DFT results

trigonal manganese ditelluride in P-3m1, nanosheet, 2 ML / LDA (VWN) / net spin moment 0.94 μ_B/atom
tetragonal Y3AgGa12 intermetallic in P4/mmm, neutral Ag-on-Y antisite (site 1 of 2), 32 atoms per supercell / PBEsol / density of states within about 0.4 eV of the Fermi energy 0.378 states/eV per atom
tetragonal Ta3CrC4 (tantalum chromium carbide) in P4/mmm, Mo at the Cr position, substitution level 1/4 / PBEsol / ΔE_sub -0.43 eV
PbCd3S4 in Pm, neutral O interstitial, 32-atom cell, from the pure elements / LDA (remark: doubtful: it includes the strain energy of another functional's geometry) / formation energy E_f -0.33 eV
MgRuO4 (magnesium ruthenium oxide), thin (001)-oriented layer, approximately 10 Å thick, indexed in the ordered unit cell, with S on the outermost O sites / r²SCAN (remark: doubtful) / electron work function 5.80 eV
rhombohedral Ga3AlAs3Sb in R3m, neutral Sb-on-As antisite (site 2 of 6), 48-atom supercell, referenced to the pure elements / GAM (remark: doubtful: it includes the strain energy of another functional's geometry) / formation energy E_f 0.69 eV
tetragonal V7Si (vanadium silicide) in I4/mmm, (100) slab, 10.5-Å-thick slab / r²SCAN / electron work function 4.63 eV
tetragonal Mg2RuPt9 intermetallic in P4/mmm, neutral Pt vacancy (site 3 of 4), 24 atoms per supercell / r²SCAN / density of states within about 0.4 eV of the Fermi energy 0.906 states/eV per atom